Computed values

With r2SCAN+D4, we obtain for matlockite-type BaClF in P4/nmm (+2.4% shear strain between [001] and [110]) a lowest zone-centre optic mode frequency (negative when imaginary) of 82.38 cm-1, an ε_∞ (isotropic average) of 2.828 and a long-wavelength index of refraction (isotropic average) of 1.682. Experimentally, unstrained BaClF (tetragonal, P4/nmm) has a refractive index of 1.64 (at 589 nm).
With r2SCAN, we obtain for cubic Ag3Pt in Pm-3m a formation enthalpy of -0.02 eV per atom.
Calculations on GeFBr in Pmn21 with r2SCAN+rVV10 (remark: without LO-TO splitting) yield a maximum zone-center phonon frequency (no LO-TO splitting) of 500 cm-1.
With HSE06, we obtain for orthorhombic AgAu3 in Pmm2 (at 1.5 GPa) (remark: without LO-TO splitting) a maximum zone-center phonon frequency (no LO-TO splitting) of 156 cm-1.
Calculations on tetragonal FeIr2Rh in I-4m2 (at 4 GPa) with r2SCAN yield a volume of 13.5 Å^3/atom.
With r2SCAN+rVV10, we obtain for monoclinic ordered Sn0.75Ge0.25S in Pm (remark: without LO-TO splitting) a maximum zone-center phonon frequency (no LO-TO splitting) of 307 cm-1.
With r2SCAN, we obtain for tetragonal CGeSiSn in P-4m2 a formation enthalpy of 0.50 eV per atom.
Calculations on orthorhombic Cu2S2SnTe in Imm2 (at 12 GPa) with HSE06 yield a calculated E_gap of 1.32 eV.
Calculations on monoclinic ordered NaLaSe0.5S1.5 in Cm with PBEsol yield a m_h* (harmonic average over directions) of 0.904 mₑ, a Hill shear modulus of 23.38 GPa, a VRH-averaged elastic modulus E of 58.60 GPa, a highest Γ-point phonon frequency of the simulation cell of 245.1 cm-1, an excess enthalpy over a mechanical mixture of R-3m NaLaSe2 and R-3m NaLaS2 of 2.888 meV per atom and a Poisson's ratio (Voigt–Reuss–Hill average) of 0.253.
With LDA, we obtain for hexagonal cadmium telluride (+1.5% shear strain between [11-20] and [1-100]) a strain energy per atom of 0.300 meV per atom and a shearing stress of 0.192 GPa.
With AM05+U, we obtain for Sc2CdO4 in R3m a calculated direct gap E_g,dir of 2.303 eV.
Calculations on rhombohedral CaZrO3 (calcium zirconate) in R-3 with PBEsol yield a calculated E_gap of 4.80 eV.
With AM05, we obtain for AlSiS3 in P-31m an electron band mass of 0.43 mₑ.
Calculations on monoclinic CdCu2SSe3Si in Cm (-1.6% uniaxial strain along [100]) with PBEsol yield a volume of 20.9 Å^3/atom.
Calculations on Ba3AlO4F in I4/mcm with SevenNet-l3i5 (machine-learned potential) yield a lowest zone-centre optic mode frequency (negative when imaginary) of 23.34 cm-1.
Calculations on V4Se3S5 in Cm with rVV10 yield a calculated density of 4.408 g/cm3, an average nearest-neighbor distance of 2.401 Å, a unit cell dimension a of 11.45 Å, a cell length b of 6.597 Å, a lattice parameter c of 5.994 Å and a conventional unit cell angle β of 90.76 degrees.
Calculations on YSc3In2N6 in P3m1 with r2SCAN-L yield a calculated E_gap of 0.78 eV.
Calculations on TaNb3AsBi3 in Pmm2 (+2.4% uniaxial strain along [010]) with optB86b-vdW yield a calculated E_gap of 0.00 eV.
With r2SCAN, we obtain for rhombohedral Fe3VZr2 in R-3m (at 8 GPa) (remark: doubtful; without LO-TO splitting) a maximum zone-center phonon frequency (no LO-TO splitting) of 352 cm-1.
With HSE06+D3(BJ), we obtain for monoclinic MoRe2S4SeTe in Cm (remark: doubtful: it includes the strain energy of another functional's geometry) a formation enthalpy of -0.57 eV per atom.
With PET-OMat-S (machine-learned potential), we obtain for monoclinic Ag5AuCa3Mg3 in Cm a Hill shear modulus of 17.06 GPa, a VRH-averaged elastic modulus E of 43.82 GPa, a highest Γ-point phonon frequency of the simulation cell of 234.9 cm-1, an excess enthalpy over a mechanical mixture of R-3m CaMgAu2 and R-3m CaMgAg2 of -5.597 meV per atom, a Poisson's ratio (Voigt–Reuss–Hill average) of 0.285 and an aggregate compressional wave velocity V_P of 3.185 km s⁻¹.
With r2SCAN, we obtain for orthorhombic SrSc2O4 (strontium scandate) in Ama2 an electron band mass of 0.56 mₑ.
With HSE06+D3, we obtain for tetragonal H (hydrogen) in I4/mmm (at 1 GPa) (remark: doubtful: two programs disagree under rVV10) a calculated direct gap E_g,dir of 10.78 eV. When H2 (solid, P63/mmc) at ambient pressure is measured, the optical gap is 11.1 eV (solid hydrogen, absorption edge, approximate).
Calculations on α-sodium azide with PBEsol yield an ε_∞ (isotropic average) of 2.363 and a long-wavelength index of refraction (isotropic average) of 1.537. In the lab, NaN3 (R-3m) shows an electronic permittivity of 2.2 and a refractive index of 1.52 (along c).
With HSE12, we obtain for hexagonal Rh6TaW in P-6m2 a calculated E_gap of 0.00 eV.
Calculations on tetragonal Cd3S4Sr in P4/mmm (on the lattice of SrCa3S4) with HSE06 yield a calculated direct gap E_g,dir of 1.349 eV.
With r2SCAN, we obtain for SrCaPb2TeS3 in Pm (on the lattice of SrCaSn2TeS3) (remark: without LO-TO splitting) a maximum zone-center phonon frequency (no LO-TO splitting) of 234 cm-1.
Calculations on trigonal ordered Pb2ZnS1.5Se1.5 in P3m1 with PBEsol yield a calculated density of 6.091 g/cm3, an average nearest-neighbor distance of 2.596 Å, a unit cell dimension a of 4.000 Å, a lattice parameter c of 25.43 Å and a mean distance d_avg of the 4 nearest atoms from the Pb site of 2.894 Å.
Calculations on CaFeBiHfO6 in R3 with MS-B86bl (remark: not the ground state) yield a calculated E_gap of 1.26 eV.
Calculations on orthorhombic AuCuIn in Imma with PET-OMat-S (machine-learned potential) yield a bulk elastic modulus of 81 GPa.
Calculations on Mo2CSi in Pmm2 with PET-MAD-S 1.6 (machine-learned potential) (remark: without LO-TO splitting) yield a maximum zone-center phonon frequency (no LO-TO splitting) of 550 cm-1.
With LAK, we obtain for tetragonal Al4RhSi2Sr in P4/mmm (remark: doubtful: it includes the strain energy of another functional's geometry) a formation enthalpy of -0.51 eV per atom.